orthorhombic TiTa2NbCo8 in Pmm2, No. 25, neutral Vac_Ta (next to 12 Co, 2 Nb and 2 Ta), 24-atom simulation cell, with respect to the elemental phases
functional: r²SCAN
formation energy: 2.5 eV

monoclinic LaAgCu in C2/m, No. 12, (110) surface plane, 7.7 Å slab
functional: r2SCAN+SOC
work function Φ: 2.3 eV